Simulation summary

Compound	Case	Functional	Remark	Result
reaction RuCp2(g) + 1/2 Si2H6(g) → RuSi(s) + 2 CpH(g) + 1/2 H2(g)	-	RPBE//rev-vdW-DF2	this method missed its lab check, putting depositions too far uphill	reaction energy (electronic) -1.27 eV; reaction free energy ΔG(T = 200 °C, pi = 1 bar for each gas) -1.95 eV; reaction free energy ΔG(T = 300 °C, pi = 1 bar for each gas) -2.10 eV; reaction free energy ΔG(T = 400 °C, pi = 1 bar for each gas) -2.25 eV
bare Mo(110)	reaction BuCN → C5H8N* + H* (by C-H scission; BuCN = pentanenitrile), 1.12 nm² cell	RPBE//r2SCAN+rVV10	not checked against measurements	reaction energy to the adsorbed products relative to the separated reactants (annealed surface) -1.57 eV